transition-state theory on r²SCAN+rVV10 gives the reaction Mo(CO)6 → Mo(CO)5* + CO* at a full inhibitor layer of benzotriazole (bound by benzotriazole → C6H4N3* + ½ H2; 5.0 per nm²), less one molecule per cell, on pristine (100) surface of TiN (1.78 nm² supercell, gas pressure 10 Pa) (remark: not checked against measurements; a higher saddle may lie on the way; with estimated vibrations) an Arrhenius activation energy for reaction from the adsorbed state (250 °C) of 3.41 eV, a log10 of the prefactor of the reaction from the adsorbed state in s⁻¹ at 250 °C of 10.6, a log k (base 10, k in s⁻¹) for the surface reaction from the adsorbed state at 250 °C of -22.2 and a log10 of the reaction probability per impingement at T = 250 °C of -36.0.
transition-state theory on rev-vdW-DF2//r²SCAN+rVV10 gives the reaction O-H* + Ru(EtCp)2 → O-Ru(EtCp)* + EtCpH (Ru(EtCp)2 = bis(ethylcyclopentadienyl)ruthenium) at a full inhibitor layer of (tert-butyl)(dimethylamino)dimethylsilane (bound by SiMe2(tBu)(NMe2) + H* → SiC6H15* + C2H7N; 2.1 per nm²), less one molecule per cell, on amorphous SiO2 film surface with an areal OH density of 4.1/nm² (1.45 nm² supercell, gas pressure 10 Pa) (remark: not checked against measurements; a higher saddle may lie on the way; an unconfirmed saddle; one patch of a glass that a learned potential made; the slab has a lower form; with estimated vibrations) an Arrhenius activation energy for reaction from the adsorbed state (250 °C) of 2.40 eV, a log k (base 10, k in s⁻¹) for the surface reaction from the adsorbed state at 250 °C of -12.0, a log10 kr (reverse reaction, kr in s⁻¹) at 250 °C of 8.8 and a log10 of the reaction probability per impingement at T = 250 °C of -23.7.
transition-state theory on rev-vdW-DF2//r²SCAN+rVV10 predicts that the reaction N-H* + MoCl5 → N-MoCl4* + HCl at a full inhibitor layer of phenol (bound by phenol → C6H5O* + H*; 1.7 per nm²) on NH2/NH-terminated amorphous Si3N4 (4.3 NH2/nm², 4.3 NH/nm²) (1.16 nm² supercell, gas pressure 10 Pa) (remark: not checked against measurements; its edge-sharing tetrahedra may be unusually reactive; one patch of a glass that a learned potential made; the slab has a lower form; with estimated vibrations) has an Arrhenius activation energy for reaction from the adsorbed state (400 °C) of 0.97 eV, a log k (base 10, k in s⁻¹) for the surface reaction from the adsorbed state at 400 °C of 6.0, a log10 kr (reverse reaction, kr in s⁻¹) at 400 °C of 9.1 and a log10 of the reaction probability per impingement at T = 400 °C of -2.9.
transition-state theory on HSE06-D3(BJ)//r²SCAN+rVV10 gives the reaction Ru(tmm)(CO)3 → Ru(tmm)(CO)2* + CO (Ru(tmm)(CO)3 = tricarbonyl(trimethylenemethane)ruthenium) on chlorinated monoclinic HfO2(-111), with 2.3 terminal Cl and 6.9 bridging Cl per nm² (1.31 nm² cell, gas at 10 Pa) (remark: r2SCAN+rVV10 missed its lab check on sticking probabilities; includes the strain of a crowded layer) an Arrhenius activation energy for reaction from the adsorbed state (250 °C) of 1.94 eV, a log k (base 10, k in s⁻¹) for the surface reaction from the adsorbed state at 250 °C of -4.6, a log10 kr (reverse reaction, kr in s⁻¹) at 250 °C of 5.7 and a log10 of the reaction probability per impingement at T = 250 °C of -16.7.
transition-state theory on optB88-vdW//r²SCAN+rVV10 gives the reaction Cu(dmap)2 → C10H23CuN2O2* + H* (by C-H scission; Cu(dmap)2 = bis(1-dimethylamino-2-propoxo)copper) on pristine Cu(111) (1.48 nm² supercell, gas pressure 10 Pa) (remark: r2SCAN+rVV10 missed its lab check on sticking probabilities; a lower, reacted state exists; with estimated vibrations) an Arrhenius activation energy for reaction from the adsorbed state (250 °C) of 0.97 eV, a log k (base 10, k in s⁻¹) for the surface reaction from the adsorbed state at 250 °C of 3.5, a log10 kr (reverse reaction, kr in s⁻¹) at 250 °C of 7.9 and a log10 of the reaction probability per impingement at T = 250 °C of 0.0.
transition-state theory on rev-vdW-DF2//r²SCAN+rVV10 gives the reaction HfCl4 → HfCl3* + Cl* at a full inhibitor layer of (tert-butyl)(dimethylamino)dimethylsilane (bound by SiMe2(tBu)(NMe2) → SiC8H20N* + ½ H2; 2.0 per nm²) on pristine W(110) (1.48 nm² supercell, gas pressure 10 Pa) (remark: not checked against measurements; from a constrained structure, not a true saddle; the inhibitors move aside, over an unknown barrier; the top may be a constrained point on the way into the layer; with estimated vibrations) an Arrhenius activation energy for reaction from the adsorbed state (250 °C) of 1.74 eV, a log k (base 10, k in s⁻¹) for the surface reaction from the adsorbed state at 250 °C of -4.7, a log10 kr (reverse reaction, kr in s⁻¹) at 250 °C of -6.2 and a log10 of the reaction probability per impingement at T = 250 °C of -18.0.
transition-state theory on optB88-vdW//r²SCAN+rVV10 predicts that the reaction Mo(MeCp)(CO)(NO)* + H2 → MoH(MeCp)(CO)(NO)* + H* (with that H on an atom that held the fragment, with further changes of bonds) on amorphous MoO3 with 4.1 OH per nm² (a model of molybdenum's native oxide), carrying the product of Mo(MeCp)(CO)2(NO) → Mo(MeCp)(CO)(NO)* + CO (1.46 nm² supercell, gas pressure 10 Pa) (remark: not checked against measurements; a spin crossing wasn't calculated; one patch of a glass that a learned potential made; the precursor's own reaction is doubtful) has an Arrhenius activation energy for reaction from the adsorbed state (250 °C) of 1.04 eV, a log k (base 10, k in s⁻¹) for the surface reaction from the adsorbed state at 250 °C of 0.9 and a log10 of forward reaction events per site per second at 250 °C, disregarding the reverse reaction of -6.9.
transition-state theory on r²SCAN+rVV10 gives the reaction Ru(dmbd)(CO)3 → Ru(dmbd)(CO)2* + CO (Ru(dmbd)(CO)3 = tricarbonyl(2,3-dimethylbutadiene)ruthenium) on amorphous Al2O3 with 7.2 F per nm² (1.11 nm² cell, gas at 10 Pa) (remark: this method missed its lab check on sticking probabilities; one patch of a glass that a learned potential made; the slab has a lower form) an Arrhenius activation energy for reaction from the adsorbed state (250 °C) of 1.50 eV, a log10 of the prefactor of the reaction from the adsorbed state in s⁻¹ at 250 °C of 13.7, a log k (base 10, k in s⁻¹) for the surface reaction from the adsorbed state at 250 °C of -0.7, a log10 kr (reverse reaction, kr in s⁻¹) at 250 °C of 10.5 and a log10 of the reaction probability per impingement at T = 250 °C of -8.6.
transition-state theory on optB88-vdW//r²SCAN+rVV10 predicts that the reaction Ru(EtCp)2 → C14H17Ru* + H* (by C-H scission, on the surface's metal atoms; Ru(EtCp)2 = bis(ethylcyclopentadienyl)ruthenium) at a full inhibitor layer of (dimethylamino)trimethylsilane (bound by SiMe3(NMe2) → SiC3H9* + C2H6N*; 1.1 per nm²), less one molecule per cell, on Ru(0001)-(2×2)-O (0.25 ML, hcp sites) (1.76 nm² supercell, gas pressure 10 Pa) (remark: not checked against measurements; with estimated vibrations) has an Arrhenius activation energy for reaction from the adsorbed state (250 °C) of 0.55 eV, a log k (base 10, k in s⁻¹) for the surface reaction from the adsorbed state at 250 °C of 7.8, a log10 kr (reverse reaction, kr in s⁻¹) at 250 °C of 10.5 and a log10 of the reaction probability per impingement at T = 250 °C of 0.0.
transition-state theory on r²SCAN+rVV10 gives the reaction Si-H* + Ru(EtCp)2 → Si-Ru(EtCp)* + EtCpH (Ru(EtCp)2 = bis(ethylcyclopentadienyl)ruthenium) at a full inhibitor layer of butanethiol (bound by BuSH + NH2* → C4H9S* + NH3; 3.4 per nm²), less one molecule per cell, on Si(100)-(2×1), with one NH2 and one H on each dimer, and every NH2 on the same side of the row (1.18 nm² cell, gas at 10 Pa) (remark: not checked against measurements; a spectator ligand has slipped on or left its metal; an unconfirmed saddle; crowded by its periodic images; with estimated vibrations) an Arrhenius activation energy for reaction from the adsorbed state (250 °C) of 2.43 eV, a log10 of the prefactor of the reaction from the adsorbed state in s⁻¹ at 250 °C of 11.1 and a log k (base 10, k in s⁻¹) for the surface reaction from the adsorbed state at 250 °C of -12.3.
transition-state theory on rev-vdW-DF2//r²SCAN+rVV10 gives the reaction [C4H9S]* + MoCl5 → Cl* + [C4H9S]MoCl4 at a full inhibitor layer of butanethiol (bound by BuSH → C4H9S* + H*; 4.4 per nm²) on NiSi(010) (bare, space group Pnma, shortest axis b) (1.13 nm² supercell, gas pressure 10 Pa) (remark: not checked against measurements; each molecule is taken to wait as the bound ion; from a constrained structure, not a true saddle; the adsorbed precursor is ionized, so this holds only at about one per cell; the products lie above the transition state; the slab has a lower form; with estimated vibrations) an Arrhenius activation energy for reaction from the adsorbed state (400 °C) of 1.35 eV and a log k (base 10, k in s⁻¹) for the surface reaction from the adsorbed state at 400 °C of 2.4.
transition-state theory on r²SCAN+rVV10 predicts that the reaction MoO(OH)(acac)2* + H2 → MoHO(OH)(acac)* + Hacac on AlN(0001), with NH2 on three in four of the top Al atoms and NH3 on the rest, carrying the product of N-H* + MoO2(acac)2 → N-MoO(OH)(acac)2* (1.00 nm² cell, gas at 10 Pa) (remark: not checked against measurements; an unconfirmed saddle; the adsorbed and transition states count from slightly different forms of the surface; the polar slab has an unscreened field; the precursor's own reaction is doubtful; the saddle covers only part of the step; with estimated vibrations) has an Arrhenius activation energy for reaction from the adsorbed state (250 °C) of 1.07 eV, a log10 of the prefactor of the reaction from the adsorbed state in s⁻¹ at 250 °C of 12.3 and a log k (base 10, k in s⁻¹) for the surface reaction from the adsorbed state at 250 °C of 1.9.
transition-state theory on rev-vdW-DF2//r²SCAN+rVV10 predicts that the reaction CoCp(CO)2 → Co(C5H5)(CO)* + CO* (CoCp(CO)2 = dicarbonyl(cyclopentadienyl)cobalt) at a full inhibitor layer of aniline (bound by aniline → C6H6N* + ½ H2; 2.0 per nm²) on pristine Co(0001) (1.47 nm² supercell, gas pressure 10 Pa) (remark: not checked against measurements; from a constrained structure, not a true saddle; the inhibitors move aside, over an unknown barrier; the top may be a constrained point on the way into the layer; with estimated vibrations) has an Arrhenius activation energy for reaction from the adsorbed state (250 °C) of 0.43 eV, a log k (base 10, k in s⁻¹) for the surface reaction from the adsorbed state at 250 °C of 7.9, a log10 kr (reverse reaction, kr in s⁻¹) at 250 °C of -8.6 and a log10 of the reaction probability per impingement at T = 250 °C of -3.5.
transition-state theory on HSE06-D3(BJ)//r²SCAN+rVV10 predicts that the reaction Ru(C6H6)(chd·H)* + H2 → Ru(chd·H)(H2)* + C6H6 (with the co-reactant's H-H bond parted) on amorphous WO3 with 4.1 OH per nm² (a model of tungsten's native oxide), carrying the product of O-H* + Ru(C6H6)(chd) → O-Ru(C6H6)(chd·H)* (1.46 nm² supercell, gas pressure 10 Pa) (remark: not checked against measurements; a higher saddle may lie on the way; a lower path may exist; an unconfirmed saddle; one patch of a glass that a learned potential made; with estimated vibrations) has an Arrhenius activation energy for reaction from the adsorbed state (250 °C) of 0.57 eV, a log k (base 10, k in s⁻¹) for the surface reaction from the adsorbed state at 250 °C of 6.1 and a log10 of the reaction probability per impingement at T = 250 °C of -5.9.